Computed values

crystal  space group  system  method  remark  result
Y5AuCu4  P4/mmm, No. 123  (101) surface, 10.2-Å-thick slab  MACE-MPA-0 (machine-learned potential)  -  E_surf 1.2 J/m2
La2Co2B3C  P1  -  r2SCAN  doubtful: the average over energy may be far from the value at the Fermi level itself, and can even change the other way  density of states within about 0.4 eV of the Fermi energy 0.521 states/eV per atom
LiBeAs  P63mc, No. 186  (11-20) surface, 3.8-Å-thick slab  r2SCAN+D4  -  conduction band minimum below the vacuum level 2.6 eV
YNi2In  P63/mmc, No. 194  (10-10) surface, 3.8-Å-thick slab  HSE06  doubtful: it includes the strain energy of another functional's geometry  E_surf 1.6 J/m2
MgHf5Ni6  Immm, No. 71  -  PBEsol  -  V/N 15 Å³/atom
rhombohedral antimony  R-3m, No. 166  substitutional Cu, sublattice concentration 1/32  MS-B86bl  -  substitution energy 1.0 eV
LiSn15Se16  Im-3m  -  HSE06  -  calculated E_gap (HOMO-LUMO) 0.000 eV
ordered Al0.5In0.5As0.25Sb0.75  C2, No. 5  -  r2SCAN  -  E_f -0.3 eV per atom
antifluorite magnesium silicide  -  substitutional Pt impurity at the Mg site, sublattice concentration 1/16  HSE06  doubtful: it includes the strain energy of another functional's geometry  substitution energy 0.2 eV
Ir5Rh  Amm2, No. 38  (110) surface, 6.9-Å-thick slab  r2SCAN  doubtful: it includes the strain energy of another functional's geometry  E_surf 2.7 J/m2
MgZn2S2Se  Imm2, No. 44  (010) surface, 11.8-Å-thick slab  HSE06  -  VBM depth below vacuum 6.6 eV
Sc2Zn3O6  R3m  neutral Zn vacancy (site 2 of 3), 44-atom cell  PBEsol  -  total spin moment per cell 2 μ_B; maximum site-projected spin moment 0.403 μ_B